DFT results

r2SCAN meta-GGA run on Mg8Pd2Cu (C2/m) finished: shortest Mg–Cu bond length = 2.67 Å, shortest Mg–Pd bond length = 2.67 Å
r2SCAN+rVV10 run on leiteite zinc metaarsenite finished: CB effective mass mn* within the layers = 0.69 m0, m*_DOS (electrons) = 2.6 m0, conduction band effective density of states Nc at 300 K = 1.1e+20 per cm³, energy offset of the second conduction band from the first = 0.00 eV, effective hole mass = 3.5 m0, in-plane hole effective mass = 3.4 m0
r2SCAN meta-GGA run on Sn4Rh6Sc (P-6m2, #187) finished: Vzz at the Sc nucleus = -1.71 ×10²¹ V/m², ηQ(Sc) = 0.00, magnitude of e²qQ/h at the Sc site = 9.12 MHz, frequency of the uppermost Sc NQR line = 1.95 MHz
r2SCAN meta-GGA run on InY2SbO7 (Imma, #74) finished: energy separation between the two highest valence bands = 0.41 eV
r2SCAN meta-GGA run on Sn8AgCa2 (P4/mmm, #123) finished: ε″ (interband, 3 eV) = 7.7, ε″ (interband, 5 eV) = 4.5
r2SCAN+U run on Ba2V3O8(OH) (P21/m) finished: ⟨V_Bader⟩(Ba) = 23.3 Å3, ⟨V_Bader⟩(V) = 7.6 Å3, ⟨V_Bader⟩(O) = 14.9 Å3, ⟨V_Bader⟩(H) = 1.6 Å3
r2SCAN meta-GGA run on GaLa6Si2 (Immm, #71) finished: heat of formation = -0.5 eV/atom
r2SCAN meta-GGA run on Zr2Si2SeS (P4mm, #99) finished: closest Si–Si contact distance = 2.53 Å, shortest Zr–S bond length = 2.68 Å, shortest Zr–Se bond length = 2.74 Å
r2SCAN shifted to the HSE06 gap run on LaAu2S4O16 (C2/m, #12) finished: computed absorption onset energy minus bandgap = 0.09 eV, absorption threshold for vertical transitions at α = 10 μm⁻¹ = 4.03 eV, α_dir(589 nm) = 0.00 per μm, maximum theoretical PV efficiency for a 0.5-micrometer-thick absorber (direct absorption only) = 3.9 %
r2SCAN meta-GGA run on ReRb2F6 (P-3m1, #164) finished: absolute value of the spin moment μS at the Re site (SOC included) = 1.44 μ_B
r2SCAN shifted to the HSE06 gap run on BaGe6N8 (Imm2, #44) finished: absorption threshold for vertical transitions at α = 1 μm⁻¹ = 4.61 eV, computed absorption onset energy minus bandgap = 0.42 eV, absorption threshold for vertical transitions at α = 10 μm⁻¹ = 4.72 eV, α_dir(589 nm) = 0.00 per μm, maximum theoretical PV efficiency for a 0.5-micrometer-thick absorber (direct absorption only) = 0.0 %
r2SCAN+U+rVV10 run on Cu3Te2O6F2 (C2/m, #12) finished: V/N = 14 Å³/atom